First-principles data

Calculations on zinc-blende-type Al0.75Sc0.25N alloyed with Ca and Ti at cation fractions of 8.33% and 8.33%, respectively (stress-free, Al28Sc12Ti4Ca4N48 SQS supercell, one configuration) with r2SCAN+rVV10 yield an ECN(Al) of 4.0, an average bond length of Al of 1.917 Å, an ECN(Sc) of 3.9, an average bond length of Sc of 2.066 Å, an ECN(Ca) of 4.0 and an average bond length of Ca of 2.267 Å. Calculations on polar Pca2₁ Hf0.25Zr0.75O2 containing Al on 6.25% of cation sites together with compensating O-site vacancies on 1.56% of O sites (stress-free, Zr23Hf7Al2O63 SQS supercell, one configuration) with r2SCAN+rVV10 yield an ECN(Al) of 4.9, an average bond length of Al of 1.894 Å, an ECN(Zr) of 6.5, an average bond length of Zr of 2.137 Å, an ECN(Hf) of 6.6 and an average bond length of Hf of 2.124 Å. Calculations on layered hexagonal (held flat) AlN with B on 8.33% of the cation sites and Gd on 8.33% of the cation sites (stress-free, one quasi-random Al40B4Gd4N48 cell) with r2SCAN+rVV10 yield an ECN(Al) of 4.2, an average bond length of Al of 1.934 Å, an ECN(B) of 3.0, an average bond length of B of 1.554 Å, an ECN(Gd) of 4.4 and an average bond length of Gd of 2.217 Å. With r2SCAN+rVV10, we obtain for layered hexagonal (held flat) AlN with Si on 4.17% of the cation sites and C on 4.17% of the anion sites (stress-free, one quasi-random Al46Si2C2N46 cell) an ECN(Al) of 4.7, an average bond length of Al of 1.947 Å, an ECN(Si) of 4.1, an average bond length of Si of 1.841 Å, an ECN(N) of 4.6 and an average bond length of N of 1.942 Å. With r2SCAN+rVV10, we obtain for (Ca, Ge)-codoped AlN in the rocksalt structure (25% and 25% of cation sites, respectively) (stress-free, Al24Ca12Ge12N48 SQS supercell, one configuration) an ECN(Al) of 4.8, an average bond length of Al of 2.005 Å, an ECN(Ge) of 4.4, an average bond length of Ge of 1.946 Å, an ECN(Ca) of 5.6 and an average bond length of Ca of 2.371 Å. Calculations on rock salt AlN with Li on 12.5% of the cation sites and Si on 25% of the cation sites (stress-free, one quasi-random Al30Si12Li6N48 cell) with r2SCAN+rVV10 yield an ECN(Al) of 5.8, an average bond length of Al of 2.001 Å, an ECN(Li) of 5.8, an average bond length of Li of 2.090 Å, an ECN(Si) of 5.5 and an average bond length of Si of 1.903 Å. Calculations on planar-constrained hexagonal h-AlN with 16.7% of the cations replaced by Mg and 16.7% by Hf (in-plane lattice fixed to that of wurtzite (0001) at -1% biaxial strain, one Al32Mg8Hf8N48 special quasirandom structure) with r2SCAN+rVV10 yield an ECN(Al) of 3.4, an average bond length of Al of 1.825 Å, an ECN(Mg) of 3.8, an average bond length of Mg of 1.970 Å, an ECN(Hf) of 4.2 and an average bond length of Hf of 2.015 Å. Calculations on layered hexagonal Al0.75Sc0.25N, flatness imposed, with 2.08% cation-site and 2.08% N-site compensating vacancy concentrations (stress-free, Al35Sc12N47 SQS supercell, one configuration) with r2SCAN+rVV10 yield an ECN(Al) of 4.4, an average bond length of Al of 1.952 Å, an ECN(Sc) of 4.7, an average bond length of Sc of 2.108 Å, an ECN(N) of 4.4 and an average bond length of N of 1.982 Å. With r2SCAN+rVV10, we obtain for (Al, P)-codoped t-HfO2 (P42/nmc) with dopants on 9.38% and 9.38% of cation sites, respectively (stress-free, Hf26Al3P3O64 SQS supercell, one configuration) (remark: the tetragonal cell is distorted, and is tetragonal only on average) an ECN(Al) of 4.3, an average bond length of Al of 1.848 Å, an ECN(Hf) of 6.4, an average bond length of Hf of 2.123 Å, an ECN(P) of 4.0 and an average bond length of P of 1.554 Å.